CaHfO$_{7}$Si$_{2}$ in C2, monoclinic by SevenNet-0+D3(BJ) (machine-learned potential) -> lowest q = 0 optical phonon frequency ν$_{opt}$ (minus sign if imaginary) 64.30 cm-1
Co$_{2}$Cu$_{2}$In$_{2}$TiZr in P$\bar{4}$m2, tetragonal, +0.8% biaxial strain in the (110) plane by r²SCAN -> lowest q = 0 optical phonon frequency ν$_{opt}$ (minus sign if imaginary) 65.78 cm-1
C$_{2}$O$_{6}$SrZn in R$\bar{3}$, rhombohedral by SevenNet-l3i5+D3(BJ) (machine-learned potential) -> lowest q = 0 optical phonon frequency ν$_{opt}$ (minus sign if imaginary) 75.00 cm-1
hafnium molybdenum carbide (HfMoC) in P31m, trigonal by GGA-PBEsol -> lowest q = 0 optical phonon frequency ν$_{opt}$ (minus sign if imaginary) 97.34 cm-1
C$_{4}$Si$_{4}$SnTa in P3m1, trigonal by PET-OMat-S (machine-learned potential) -> lowest q = 0 optical phonon frequency ν$_{opt}$ (minus sign if imaginary) 30.14 cm-1
L10 FePt by r²SCAN -> lowest q = 0 optical phonon frequency ν$_{opt}$ (minus sign if imaginary) 162.1 cm-1
HfSTe in P6$_{3}$mc, hexagonal by rVV10 -> lowest q = 0 optical phonon frequency ν$_{opt}$ (minus sign if imaginary) 17.63 cm-1
lithium iridium sulfide (LiIrS$_{2}$) in R$\bar{3}$m, rhombohedral by GGA-PBEsol (remark: doubtful: two programs disagree under PBEsol) -> lowest q = 0 optical phonon frequency ν$_{opt}$ (minus sign if imaginary) 93.71 cm-1
NiO$_{2}$Sb in C222$_{1}$, orthorhombic, +3% uniaxial strain along [100] by GGA-PBEsol -> lowest q = 0 optical phonon frequency ν$_{opt}$ (minus sign if imaginary) 66.27 cm-1
francium silver fluoride (FrAgF$_{5}$) in C2/m, monoclinic, -1% biaxial strain in the (010) plane by r²SCAN -> lowest q = 0 optical phonon frequency ν$_{opt}$ (minus sign if imaginary) 54.93 cm-1
Nb-Mo compound NbMo$_{3}$ in Immm, orthorhombic by PET-MAD-S 1.6 (machine-learned potential) -> lowest q = 0 optical phonon frequency ν$_{opt}$ (minus sign if imaginary) 149.8 cm-1
Sc$_{2}$SeTe$_{2}$ in R$\bar{3}$m, rhombohedral, +2.25% shear strain between [1-100] and [11-20] by r²SCAN+rVV10 -> lowest q = 0 optical phonon frequency ν$_{opt}$ (minus sign if imaginary) 53.12 cm-1
Ta-Co-Ni-Cu compound TaCoNiCu in Pmmm, orthorhombic by r²SCAN -> lowest q = 0 optical phonon frequency ν$_{opt}$ (minus sign if imaginary) 134.3 cm-1
potassium thallium lead chloride (KTlPb$_{2}$Cl$_{6}$) in R3, rhombohedral by LDA (remark: doubtful: it relaxed to a cell whose proportions differ from the given one's by over 8%) -> lowest q = 0 optical phonon frequency ν$_{opt}$ (minus sign if imaginary) 38.73 cm-1
indium bismuth selenide (In$_{2}$Bi$_{2}$Se$_{5}$) in P$\bar{3}$m1, trigonal, -1.5% biaxial strain in the (0001) plane by SevenNet-0+D3(BJ) (machine-learned potential) -> lowest q = 0 optical phonon frequency ν$_{opt}$ (minus sign if imaginary) 22.87 cm-1
Mg2Sn2Se3Te in Cm by PET-OMAD-S (machine-learned potential) -> lowest q = 0 optical phonon frequency ν$_{opt}$ (minus sign if imaginary) 59.89 cm-1
LuScAs2O8 in I-4m2, +3% shear strain between [001] and [100] by r²SCAN -> lowest q = 0 optical phonon frequency ν$_{opt}$ (minus sign if imaginary) 90.97 cm-1, one-third of the trace of the high-frequency dielectric tensor 3.644, directionally averaged long-wavelength refractive index 1.909
MgPb2SnTe4 in C2/m, at 3 GPa by HSE -> lowest q = 0 optical phonon frequency ν$_{opt}$ (minus sign if imaginary) 47.47 cm-1
cadmium zinc selenide (CdZn$_{4}$Se$_{5}$) in R3m, rhombohedral, -2.25% biaxial strain in the (0001) plane by PET-MAD-S 1.6 (machine-learned potential) -> lowest q = 0 optical phonon frequency ν$_{opt}$ (minus sign if imaginary) 30.29 cm-1
Ca-Ga-Al compound CaGa$_{3}$Al$_{4}$ in P4/mmm, tetragonal by HSE -> lowest q = 0 optical phonon frequency ν$_{opt}$ (minus sign if imaginary) 36.89 cm-1
scandium titanium nitride (ScTi$_{2}$N) in Cmmm, orthorhombic by HSE -> lowest q = 0 optical phonon frequency ν$_{opt}$ (minus sign if imaginary) 199.6 cm-1
gold fluoride (AuF$_{2}$) in Cmce, orthorhombic by BEEF-vdW (remark: doubtful: it relaxed to a cell whose proportions differ from the given one's by over 8%) -> lowest q = 0 optical phonon frequency ν$_{opt}$ (minus sign if imaginary) -42.63 cm-1
titanium iridium germanide (TiIrGe) in P$\bar{6}$m2, hexagonal by GGA-PBEsol -> lowest q = 0 optical phonon frequency ν$_{opt}$ (minus sign if imaginary) 108.1 cm-1
Ta-Al compound Ta$_{3}$Al$_{5}$ in Fmm2, orthorhombic by GGA-PBEsol -> lowest q = 0 optical phonon frequency ν$_{opt}$ (minus sign if imaginary) 53.96 cm-1, electron-phonon coupling strength λ 1.016, conduction-electron mean free path at 300 K 2.009 nm
cadmium magnesium sulfide (Cd$_{2}$MgS$_{3}$) in P6$_{3}$mc, hexagonal by HSE -> lowest q = 0 optical phonon frequency ν$_{opt}$ (minus sign if imaginary) 28.76 cm-1
Nb7Au in P4/mmm, at 16 GPa by GFN1-xTB (tight binding) (remark: doubtful: it relaxed to a cell whose proportions differ from the given one's by over 8%) -> lowest q = 0 optical phonon frequency ν$_{opt}$ (minus sign if imaginary) 79.38 cm-1
BiCu$_{3}$S$_{2}$Te$_{2}$ in Cmm2, orthorhombic by r²SCAN -> lowest q = 0 optical phonon frequency ν$_{opt}$ (minus sign if imaginary) -49.15 cm-1
As$_{2}$S$_{6}$Ti in R3, rhombohedral by r²SCAN+D3(BJ) -> lowest q = 0 optical phonon frequency ν$_{opt}$ (minus sign if imaginary) 100.3 cm-1
strontium calcium copper arsenide (SrCaCu$_{2}$As$_{2}$) in P$\bar{3}$m1, trigonal by PET-OMat-S (machine-learned potential) -> lowest q = 0 optical phonon frequency ν$_{opt}$ (minus sign if imaginary) 78.51 cm-1
copper zinc hafnium sulfide (Cu$_{2}$ZnHfS$_{4}$) in I$\bar{4}$2m, tetragonal by r²SCAN -> lowest q = 0 optical phonon frequency ν$_{opt}$ (minus sign if imaginary) 66.57 cm-1, one-third of the trace of the high-frequency dielectric tensor 7.479, directionally averaged long-wavelength refractive index 2.735
ScAl2N3 in I-4m2, at 2.5 GPa by PET-OMAD-S (machine-learned potential) -> lowest q = 0 optical phonon frequency ν$_{opt}$ (minus sign if imaginary) 209.2 cm-1, direction-averaged lattice contribution to the thermal conductivity at 300 K 104.4 W m-1 K-1, in-plane (⊥ c) lattice thermal conductivity at 300 K 128.6 W m-1 K-1, average κ$_{L}$ at 300 K (isotopically pure) 104.5 W m-1 K-1
indium gallium aluminum phosphide (InGa$_{3}$AlP$_{5}$) in R3m, rhombohedral by GFN1-xTB (tight binding) -> lowest q = 0 optical phonon frequency ν$_{opt}$ (minus sign if imaginary) 43.31 cm-1